## DyNi2Si [Pnma], partner: Al(111)
r²SCAN+rVV10 results
interfacial adhesion work W_adh with Al(111) at the r²SCAN+rVV10 level: 2.95 J/m²

## Ta2Ni2RuSi [Cmcm], partner: Al(111)
r²SCAN+rVV10 results
interfacial adhesion work W_adh with Al(111) at the r²SCAN+rVV10 level: 4.50 J/m²
r2SCAN+rVV10 wetting ratio with Al(111): 2.05

## HfNiSi [Pnma], partner: Al(111)
r²SCAN+rVV10 results
interfacial adhesion work W_adh with Al(111) at the r²SCAN+rVV10 level: 3.18 J/m²
r2SCAN+rVV10 wetting ratio with Al(111): 1.45
interfacial energy γ with the aluminum (111) surface calculated using r2SCAN+rVV10: 0.68 J/m²